Formula & Space group & Functional & Orbital moment per Co atom (M ∥ c) [μB] & Local orbital moment on Co for spin quantisation along the a axis [μB] \\
\hline
Ga$_2$Ni$_9$Co & P4/mmm & r2SCAN + SOC & 0.071 & 0.076 \\